Q: What does TPSS give for CoNi2Si6 (P-3m1)?
A: The mean density of states in a window of roughly ±0.2 eV centred on EF is 0.196 states/eV per atom.

Q: What does rSCAN give for ScB3N4 (P-43m)?
A: The E_f is -0.77 eV/atom.

Task: estimate the GGA-PBE result for a sheet of MnCl2.
Answer: computed band-gap energy 1.81 eV

Task: estimate the GGA-PBEsol result for FeGa2Te4 (P-42m) (+3% biaxial strain in the (001) plane) (remark: not the ground state).
Answer: unit-cell edge length a 6.026 Å, lattice parameter c 5.762 Å, density 5.600 g/cm3, mean distance to the closest neighbouring atom 2.592 Å, shortest center-to-vertex distance in the Fe coordination polyhedron 2.561 Å and first-shell Fe bond distance (max.) 2.561 Å

Task: estimate the GGA-PBE result for WMo4As3P2 (Cm).
Answer: unit-cell edge length a 14.38 Å, lattice parameter b 3.305 Å, lattice parameter c 6.629 Å, density 9.059 g/cm3, mean distance to the closest neighbouring atom 2.486 Å and interaxial angle β in the conventional cell 96.09 deg

Q: What does PW91 give for PbSrRu2O6 (Imm2) (with the lattice vectors of BaSrRu2O6)?
A: The net spin moment is 0.36 μ_B/atom.

Task: estimate the EAM (force field) result for TaCoNi2Al2 (Amm2).
Answer: mean atomic volume 13.8 Å^3/atom

Task: estimate the r²SCAN result for Ge5Si3 (Pmm2) (+1.5% uniaxial strain along [100]).
Answer: mean atomic volume 21.9 Å^3/atom

Q: What does HSEsol give for KLiTe (P4/nmm)?
A: The computed lowest direct bandgap is 3.266 eV.

Q: What does GGA-PBEsol give for ordered Ga0.5In0.5N (P-6m2)?
A: The mean atomic volume is 13.1 Å^3/atom.

Task: estimate the HSE result for GdAlO3 (R-3c).
Answer: largest on-site spin moment 6.851 μB
When GdAlO3 (Pnma) is measured, the ordered moment is 6.1 μB (for Gd, below 0.83 of the Néel temperature, neutron diffraction).

Task: estimate the PET-OMAD-S (machine-learned potential) result for MoN (I4/mmm) (remark: doubtful: it includes the strain energy of another functional's geometry).
Answer: E_f -0.35 eV/atom
In the lab, MoN (phase not stated) shows a formation enthalpy of -17 kcal/mol.